When VPd9Ga2 (space group P4/mmm) is calculated with r²SCAN, the energy of formation is -0.42 eV/atom.
We ran r²SCAN on PuAcCs₂O₆ (space group No. 225) and found that its energy of formation is -2.67 eV/atom.
We ran r2SCAN+rVV10 on C₁₈H₁₂ClN₂O₂Rh (space group No. 2) and found that its energy of formation is -0.05 eV/atom.
When tetragonal tungsten bronze Nb₅LaK₂O₁₅ (space group No. 127) is calculated with r²SCAN, the energy of formation is -3.00 eV/atom.